Simulation summary

VCo2Sn (Fm-3m), (110) surface, 8.4 Å film
functional: PBEsol
DOS near E$_{F}$ (about ±0.2 eV): 0.887 states/eV per atom
spin polarisation of the electronic states near the Fermi level: 3.40 %
max. atomic spin moment m$_{s}$: 0.850 Bohr magnetons

TiNbCN(110) (P4/mmm, tetragonal), 6.5 Å thin film
functional: PBE
DOS near E$_{F}$ (about ±0.2 eV): 0.387 states/eV per atom

vacancy-ordered double perovskite Rb$_{2}$WCl$_{6}$(111), 22.7 Å thin film
functional: r²SCAN+rVV10
DOS near E$_{F}$ (about ±0.2 eV): 1.224 states/eV per atom

HfTiSi$_{4}$(010) (Amm2, orthorhombic), 7.2 Å thin film
functional: PBEsol
DOS near E$_{F}$ (about ±0.2 eV): 0.657 states/eV per atom